Si0.5Ge0.5(100), with OH on each dimer's Si and H on its Ge, on alternate sides of the row, aniline adsorbed, 1.22 nm² cell
functional: r2SCAN+rVV10
remark: not checked against measurements; one random arrangement of the alloy
energy change on adsorption of the intact molecule (negative if bound): -0.76 eV

NH2/NH-terminated amorphous Si3N4 (4.3 NH2/nm², 4.3 NH/nm²), (cyclopentadienyl)trimethoxohafnium adsorbed on a full inhibitor layer of acetic acid (bound by AcOH + NH2* → C2H3O2* + NH3; 4.3 per nm²), less one molecule per cell,, 1.16 nm² cell
functional: r2SCAN+rVV10
remark: not checked against measurements; one patch of a glass that a learned potential made; the slab has a lower form
energy change on adsorption of the intact molecule (negative if bound): -1.01 eV

amorphous Al2O3 with 7.2×10¹⁴ OH/cm², phenol adsorbed, 1.11 nm² cell
functional: r2SCAN+rVV10
remark: not checked against measurements; includes a surface proton's move; one patch of a glass that a learned potential made; the slab has a lower form
energy change on adsorption of the intact molecule (negative if bound): -1.33 eV

bare copper(111), tetrakis(tert-butoxo)hafnium adsorbed on a full inhibitor layer of acetylacetone (enol) (bound by Hacac → C5H7O2* + ½ H2; 2.7 per nm²), 1.48 nm² cell
functional: rev-vdW-DF2//r2SCAN+rVV10
remark: not checked against measurements; the inhibitors move aside, over an unknown barrier
energy change on adsorption of the intact molecule (negative if bound): -0.52 eV

amorphous SiO2 with 4.1 OH per nm², bis(ethylcyclopentadienyl)ruthenium adsorbed on a full inhibitor layer of 1,3-dimethylimidazol-2-ylidene (bound by IMe + H* → C5H9N2*; 0.7 per nm²), 1.45 nm² cell
functional: HSE06-D3(BJ)//r2SCAN+rVV10
remark: not checked against measurements; one patch of a glass that a learned potential made; the slab has a lower form
energy change on adsorption of the intact molecule (negative if bound): -1.03 eV

bare tungsten(110), Si2Cl6 adsorbed on a full inhibitor layer of butanethiol (bound by BuSH → C4H9* + S* + ½ H2; 2.7 per nm²), 1.48 nm² cell
functional: r2SCAN+rVV10
remark: not checked against measurements
energy change on adsorption of the intact molecule (negative if bound): -0.66 eV

clean TiN (100) facet, (cyclopentadienyl)tris(dimethylamido)hafnium adsorbed, 1.16 nm² cell
functional: optB88-vdW//r2SCAN+rVV10
remark: not checked against measurements; crowded by its periodic images
energy change on adsorption of the intact molecule (negative if bound): -1.96 eV

bare C54-TiSi2(001), tetrakis(dimethylamido)hafnium adsorbed on a full inhibitor layer of acetic acid (bound by AcOH → C2H3O2* + H*; 3.2 per nm²), less one molecule per cell,, 1.57 nm² cell
functional: r2SCAN+rVV10
remark: not checked against measurements; the slab has a lower form
energy change on adsorption of the intact molecule (negative if bound): -1.69 eV